First-principles data

Co3Cu2 [P-3m1], ruthenium dopant on a cobalt site (RuCo) (site 2 of 3), with 16.7% ruthenium
functional: PBEsol
unit-cell edge length a: 2.521 angstrom
c-axis lattice parameter: 20.22 angstrom
mean dopant-site bond length (CN = 12): 2.517 angstrom
change in cell volume per atom: 3.758 %

indium phosphide [I-4m2], with -1.5% equibiaxial strain applied parallel to (001)
functional: PBE
unit-cell edge length a: 4.147 angstrom
c-axis lattice parameter: 6.033 angstrom